When Ga_Si–Mg_Si in 4H-silicon carbide (P6_3mc) (4H host, defect with charge 0 and Cs point-group symmetry) is calculated with RPBE at r2SCAN's lattice, the average distance between the defect Mg atom and 4 neighboring C atoms is 2.107 Å.